1. a (001) superlattice of rock-salt MgO and ZnO, 2 and 1 cation planes in turn, stress-free: r²SCAN+rVV10 (remark: not checked against measurements) E − [0.667 E(rs-MgO) + 0.333 E(wz-ZnO)] 46.7 meV per formula unit